Computed values

With HISS, we obtain for cubic Ag1 Ca3 (space group Pm-3m) a calculated energy band gap of 0.0 eV.

Calculations on monoclinic In1 O4 Rb2 Tl1 (space group P2/m) with HSE06 yield a calculated energy band gap of 2.5 eV.

With B3LYP, we obtain for Ga3PAs2 (space group Cmc21) a calculated energy band gap of 2.1 eV.

Calculations on monoclinic Hg2 Mg3 S6 Zn1 (space group Cm) with PBEsol yield a calculated energy band gap of 1.0 eV.

Calculations on CuSiP2 (space group P-4m2) with LDA yield a calculated energy band gap of 0.0 eV.

With HSE06, we obtain for Pb2HgSeTe2 (space group Imm2) a calculated energy band gap of 0.0 eV.

With HSE06, we obtain for Pb2TeSe6 (space group C2/m) a calculated energy band gap of 0.0 eV.

With r2SCANh, we obtain for orthorhombic H1 Rb1 S1 (space group Cmcm) a calculated energy band gap of 4.2 eV.